Calculated properties

According to optB88-vdW//rev-vdW-DF2, dissociation of adsorbed SiH$_{3}$CH$_{3}$ into SiH$_{2}$CH$_{3}$* and H* on the Ni/Si-terminated (111) surface of NiSi at an EtCp precoverage of 1.9 nm⁻² (periodic surface cell of 1.54 square nanometres) (remark: the same calculation in rev-vdW-DF2 missed its lab check on clean surfaces' barriers; any barrier to entering the layer is left out; no saddle was found on the path) has a maximum energy along the proposed reaction path, relative to the gas-phase reactant of -0.31 eV. At the r2SCAN+rVV10//rev-vdW-DF2 level, the reaction O3* → O2* + O* on Rh(211) precovered with 7.5 O per nm² (1.07 nm² cell) (remark: the same calculation in rev-vdW-DF2 missed its lab check on clean surfaces' barriers; the layer rearranges into a higher form than its reference, and a lower one may exist; any barrier to entering the layer is left out; no saddle, as the path falls straight to the products; the slab's lower magnetic state isn't used; the top lies below the separated reactants or products) shows a maximum energy along the proposed reaction path, relative to the gas-phase reactant of -2.47 eV.